Simulation summary

β-Ga2O3 in C2/m, Si on Ga's site, tetrahedral Ga site, charge +1, no free-carrier scattering, 1e20 defects/cm³, 300 K, relaxation-time approximation
functional: PBEsol (partly with r²SCAN force constants) + T-matrix and Boltzmann transport
remark: the same calculation in r2SCAN missed its lab check on dopants that give free carriers; the defect's scattering is probably a little low
frequency below which phonons carry 50% of the heat: 2.1 THz
phonon mean-free-path threshold below which 50% of heat conduction occurs: 79 nm

Si-terminated bare CoSi2(111) surface (outermost trilayer Si-Co-Si), surface Si atom (bonded to 3 Co and Si, and to Co of the adsorbate; 0.1 Å above the adsorbate-free surface's top heavy atom) beside reacted Co(CO)3(NO) (split into C2CoNO3 (on Co and Si) and CO (on Co)), θ = 0.91 nm⁻²
functional: r²SCAN ΔSCF on r²SCAN+rVV10 geometries
remark: its lab check passed, but had no case like this; other products may be lower
Si 2p3/2 core-level binding energy (CLBE, Fermi-level reference, aligned to one measured peak): 99.08 eV
ΔBE(Si 2p3/2) vs. the substrate peak: -0.31 eV
initial-state part of BE(Si 2p3/2) − BE(substrate Si 2p3/2): -0.10 eV
Si 2p3/2 final-state shift vs. the substrate line: -0.21 eV

the reaction SiI3OC(CH3)(CHC(CH3)(O))* → acac* + SiI3* on Si-terminated IrSi(011) (axes b < a < c), acac: acetylacetonate
functional: optB88-vdW//rev-vdW-DF2
remark: the same calculation in rev-vdW-DF2 missed its lab check; only an estimate, as no saddle converged; further bonds break past the saddle
transition-state energy referenced to the vapour-phase reactant: -1.81 eV

InGaZnO4 (amorphous, quench rate = 270 K/ps), Ga atom (bonded to 4 O; 3.87 Å from the defect) at interstitial H (charge +1; as a hydroxyl; nearest metals Ga at 2.3 Å, Ga at 2.7 Å, Zn at 2.7 Å, In at 2.8 Å and Zn at 3.0 Å)
functional: r²SCAN
remark: not checked against measurements; a learned potential made the glass; without the cell's charged background, about 0.2 eV higher per unit of positive charge; with the core hole its sign may differ
initial-state Ga 1s binding energy relative to the average for gallium in the defect-free film: -0.37 eV
initial-state contribution to the Ga 1s binding energy shift, referenced to the same atom with no defect present: 0.06 eV

Te_S in free-standing monolayer 1T-SnS2
functional: rev-vdW-DF2
remark: a lower bound, as the guest's own compounds aren't counted; not checked against measurements
neutral defect formation energy under Sn-rich conditions, with μ_Te referenced to solid Te: 0.17 eV
neutral defect formation energy under S-rich conditions, with μ_Te referenced to solid Te: 0.72 eV

clean Si(001)-(2×1) terraces separated by rebonded SB steps, reaction H2O(g) → OH* + H* (dissociative adsorption) at the two atoms of the upper terrace's last dimer (bare Si and bare Si), A = 4.73 nm² per surface cell
functional: r²SCAN+rVV10
remark: the steps were kept buckled, though a level form with spins is lower in some methods
ZPE correction to the activation barrier, relative to the adsorbed state: -0.14 eV
zero-point correction to ETS, with the separated reactants as the zero of energy: -0.05 eV
ΔE_ZPE of adsorption, prior to reaction: 0.09 eV
change in zero-point energy from the separated reactants to the product: 0.02 eV

second transition state in the aqueous cleavage of the Si-Br bond of SiH3-Br by water, 3 further explicit waters, in pure water, associative path; at this point: Si-Br breaks and H transfer
functional: ωB97M-V/SMD//B3LYP-D4
bond order (Wiberg) of the Si–Br linkage to the departing fragment: 0.21
IAO partial charge of the central Si: 0.96 e
IAO charge on the leaving Br: -0.86 e

antiparallel 2L SnSe2 at the AbC AcB → AbC BaC sliding midpoint, stacking read from the bottom up, capitals denote anions, electrostatically doped in a symmetric double-gate geometry, carrier temperature 300 K, ions clamped
functional: rev-vdW-DF2 with spin-orbit coupling
remark: not checked against measurements
electronic free energy relative to AbC AcB stacking with 3×10¹³ electrons per cm²: 21.67 meV per unit cell

Ni (nickel) in Fm-3m, chromium substitutional
functional: RPBE
remark: this method missed its lab check
hydrostatic strain-induced shift in formation energy at ΔV/V = -1.5%: 18 meV
hydrostatic strain-induced shift in formation energy at ΔV/V = +1.5%: -19 meV
ΔEf at -2% biaxial strain in the (111) plane: 34 meV
ΔEf at +2% biaxial strain in the (111) plane: -37 meV
formation energy change ΔE_form (uniaxial stress ∥ [100], -1% strain): 3 meV
formation energy change ΔE_form (uniaxial stress ∥ [100], +1% strain): -4 meV

amorphous In-Ga-Zn oxide (In:Ga:Zn = 2:1:2), Ga atom (bonded to 4 O; 3.22 Å from the defect) at interstitial H (charge -1; as a hydroxyl; nearest metals Zn at 2.4 Å, Zn at 2.4 Å, Zn at 2.6 Å, In at 2.9 Å and In at 3.0 Å)
functional: HSE06 on r²SCAN geometries
remark: such values missed their lab check; a learned potential made the glass; it may ionize in a larger cell; metals trap two of the electrons, and in HSE06 such forms are almost never as stable as charge +1; includes a lasting rearrangement of the glass
C_Q (e²qQ/h) of ⁷¹Ga: -22.2 MHz

monoclinic hafnium(IV) oxide, lead-on-hafnium substitution, spin state with total moment 1 μB for defect charge -1 and 0 μB for defect charge -2
functional: DD-r²SCAN
remark: one charge is never the lowest (negative U); the host also self-traps holes; such values missed their lab check
PL band width W(0 K) for hole capture by the -2 state: 0.56 eV

polar Pca2₁ phase of HfO2 with 12.5 cat.% La and 6.25 cat.% Mo, zero stress, single Hf26La4Mo2O64 SQS, homogeneous polarization switching via Pbcm, O ions crossing the cation planes
functional: GGA-PBEsol
remark: not checked against measurements
energy barrier for polarization reversal: 160.5 meV per formula unit
energy difference between the reversed and initial states at fixed dopant positions: 1.6 meV per formula unit
Ps = ΔP/2 along the c axis: 74.5 μC cm⁻²

Cu(111)/Ir(111) interface between fcc Cu and fcc Ir, lowest in energy among 3 small supercells, in bottom-up order, commensurate at 13:12 surface cells, at most 1.7% strain, 16° relative rotation of close-packed rows, roughly 25% of atoms randomly interchanged between the two interfacial monolayers
functional: r²SCAN
remark: this method missed its lab check; the mixing is imposed, and needn't be stable
adhesion energy of Ir on Cu, including the unmixing energy: 3.23 J m⁻²

clean GaAs(110) surface, recoil ejection of As from the surface, outward normal impulse on an outermost arsenic atom bound to the surface via 3 gallium neighbors, recoil energy 7.916 eV, one trajectory in a 1.35 nm² simulation cell at 0 K
functional: r²SCAN molecular dynamics
kinetic energy of the arsenic atom's motion normal to the surface at 13.18 fs into the trajectory: 6.98 eV
kinetic energy of the arsenic atom's motion normal to the surface at 24.25 fs into the trajectory: 5.52 eV
kinetic energy of the arsenic atom's motion normal to the surface at 39.73 fs into the trajectory: 3.66 eV
kinetic energy of the arsenic atom's motion normal to the surface at 58.73 fs into the trajectory: 2.21 eV
kinetic energy of the arsenic atom's motion normal to the surface at 81.86 fs into the trajectory: 1.34 eV
kinetic energy of the arsenic atom's motion normal to the surface at 109.38 fs into the trajectory: 0.82 eV

clean bixbyite In2O3(111), surface area of 1.78 nm² per cell
functional: HSE06//r²SCAN+rVV10
valence band maximum of the slab's upper half relative to vacuum: -7.18 eV
E_LUMO − E_vac for the upper half of the slab: -4.80 eV

4H-carborundum, tellurium-on-carbon substitution, neutral defect on a quasi-cubic C site of the 4H lattice
functional: HSE
remark: from a small supercell, whose images affect the defect strongly
on-site force constant of Te along the softest direction: 20.8 eV/Å²
middle eigenvalue of the on-site force-constant matrix of Te: 24.9 eV/Å²
maximum principal value of the onsite force-constant tensor Φii of the tellurium atom: 25.8 eV/Å²

iridium (111) surface, bare before adsorption, with 7.9 × 10¹⁴ I atoms/cm² adsorbed, removal of one surface atom as IrI3(g), surface area of 0.76 nm² per cell
functional: RPBE//r²SCAN+rVV10
remark: not checked against measurements; an upper bound
ΔE_removal at the most favorable site found, with any ligands drawn from the surface: 2.27 eV

gas-phase dissociation B(allyl)Me2⁺ → B(allyl)Me + CH3⁺
functional: ωB97M-V//ωB97X-D3(BJ)
remark: not checked against measurements
fragmentation energy at 0 K: 4.79 eV

amorphous In-Ga-Zn oxide (In:Ga:Zn = 1:3:2), Ga atom (bonded to 5 O; 3.66 Å from the defect) at an O vacancy holding one H (charge -1; as H on metal; the missing O was bonded to 3 Ga and 1 Zn; nearest metals Ga at 2.0 Å, Ga at 2.2 Å, Ga at 2.4 Å, Zn at 2.4 Å and Ga at 3.0 Å)
functional: r²SCAN
remark: such values missed their lab check; a learned potential made the glass; it may ionize in a larger cell; metals trap two of the electrons, and in HSE06 such forms are almost never as stable as charge +1; includes a lasting rearrangement of the glass
C_Q (e²qQ/h) of ⁷¹Ga: -10.1 MHz
quadrupolar asymmetry: 0.43

reaction Ti(N(CH3)2)Cl* → Ti(N(CH3)2)* + Cl* on Si-terminated C54-TiSi2(111)
functional: harmonic transition-state theory on rev-vdW-DF2
remark: this method missed its lab check on barriers
log10 of the forward rate constant in s⁻¹ at 200 °C: 5.4
log10 of the forward rate constant in s⁻¹ at 300 °C: 6.9
log10 of the forward rate constant in s⁻¹ at 400 °C: 7.9
log10 of the backward rate constant in site⁻¹ s⁻¹ at 300 °C and unit coverages: 11.1

defect of charge +2 consisting of holes self-trapped as a peroxide in an amorphous oxide of indium, gallium and zinc in the atomic ratio 1:4:1, localized within a few Å of an O site at the valence band maximum, originally coordinated by two Ga (1.82, 1.91 Å) and one In (2.10 Å)
functional: HSE
remark: a learned potential made the glass; not checked against measurements, and a related check on crystals missed; a single hole may be bound too weakly; one site in one model; includes a lasting rearrangement of the glass
effective Hubbard correlation energy U of the defect: -0.97 eV

Rh in Fm-3m, free-standing 1.76 nm thick (111) film, 8 atomic layers, with 8 O atoms/nm² adsorbed in an ordered layer on the top face, 300 K, current along [10-1]
functional: RPBE on rescaled r²SCAN geometries
remark: not checked against measurements; functionals differ widely on its moments
ballistic conductance per unit width at E − EF = -0.2 eV: 36.8 G₀/nm
ballistic conductance per unit width at E − EF = -0.1 eV: 35.3 G₀/nm
ballistic conductance per unit width at E − EF = +0.1 eV: 33.0 G₀/nm
ballistic conductance per unit width at E − EF = +0.2 eV: 32.0 G₀/nm

c-boron nitride, nitrogen–boron divacancy, charge +1, spin 1/2, about Cs symmetry, nucleus: N with 3 B at 1.52 Å, with the most spin
functional: r²SCAN on HSE06 geometries
¹⁴N quadrupole coupling constant e²qQ/h: 1.98 MHz
N↑ − N↓ in the atom's Voronoi cell: 0.584 electrons

C2H4 on the clean, siloxane-closed (0001) surface of α-quartz SiO2, molecular adsorption, coverage 0.70 nm⁻²
functional: r²SCAN+rVV10
minimum non-bonding separation of adsorbate H from surface O: 2.77 angstrom
largest change in d(C–H) from the free to the adsorbed molecule: 0.001 angstrom
largest Δr(C–C) upon adsorption: 0.000 angstrom

gaseous SrS, name: strontium monosulfide
functional: ωB97M-V//ωB97X-D3(BJ)
remark: not checked against measurements
vertical IP: 6.51 eV
first adiabatic ionization energy: 6.27 eV
EA (vertical): 1.04 eV
adiabatic electron affinity Eea: 1.14 eV
vertical photodetachment energy of the anion: 1.16 eV

Mo(110) (one adatom), reaction Mo(hfac)2* → Mo(hfac)2(g) at the added Mo atom (originally bonded to 4 Mo), surface area of 1.75 nm² per cell
functional: RPBE//r²SCAN+rVV10
remark: not checked against measurements; a state may be metastable; another spin state is close in energy
etch product desorption energy: 3.58 eV

gas-phase reaction GaH2(NHMe) → GaH2 + NHMe
functional: a collision-limit estimate on ωB97M(2)//PBE0-D3(BJ)
remark: not checked against measurements
log10(k∞,max/s⁻¹) at 200 °C: -22.3
log10(k∞,max/s⁻¹) at 300 °C: -15.2
log10(k∞,max/s⁻¹) at 400 °C: -10.2

a-InGaZnO (In:Ga:Zn = 1:2:1), O atom (neighbours Ga at 1.85 Å (which has 4 O), Zn at 1.95 Å (4 O), In at 2.09 Å (4 O); 3.35 Å from the defect) at an O vacancy (charge 0; the missing O was bonded to 1 In, 2 Ga and 1 Zn; nearest metals Ga at 1.6 Å, In at 1.6 Å, Zn at 1.9 Å, Ga at 3.2 Å and Ga at 3.2 Å), spectrum broadened by 1 eV, photon energies calibrated using the experimental ZnO peak
functional: r²SCAN with a full core hole
remark: not checked against measurements; a learned potential made the glass; includes a lasting rearrangement of the glass
height of the only peak in the O K-edge absorption cross-section: 1.18 Mb

bare Co(0001), ordered monolayer of the thiol C2H6S (R-SH → RS* + ½ H2, R = ethyl), 3.81 molecules per nm², 1 per cell
functional: r²SCAN+rVV10 on rev-vdW-DF2 geometries
remark: this kind of calculation missed its lab check; such changes were mostly too negative
change in work function after coating (Δφ): -2.02 eV

MoO(NH)Cl4* dissociation to MoO(NH)Cl3* and Cl* on the Mo/N termination of β-Mo2N(001)
functional: optB88-vdW//rev-vdW-DF2
remark: this method puts whole depositions too far uphill
reaction energy with each species adsorbed separately: -2.43 eV

near-interface Si dangling bond with three Si neighbours in HfO2/SiO2/Si(001), 0.4 Å into the Si from interface 1, the upper (001) face of Si against SiO2, total charge +1, reaction: Si-H → bare Si + H in a nearby bond
functional: HISS
remark: one path at one site in one model; the same calculation in HSE06 missed its lab check
energy of the transition state relative to the neutral passivated site alone and a hole at the valence edge of Si: 2.36 eV

amorphous indium gallium oxide with an atomic In:Ga ratio of 1:1, O atom (bonded to 1 In and 2 Ga; 2.54 Å from the defect) at an O vacancy holding one H (charge -1; as H on metal; the missing O was bonded to 1 In and 2 Ga; nearest metals In at 1.5 Å, Ga at 1.7 Å, Ga at 2.7 Å, Ga at 3.5 Å and In at 3.7 Å)
functional: HSE06 on r²SCAN geometries
remark: such values missed their lab check; a learned potential made the glass; metals trap two of the electrons, and in HSE06 such forms are almost never as stable as charge +1
¹⁷O C_Q: 5.70 MHz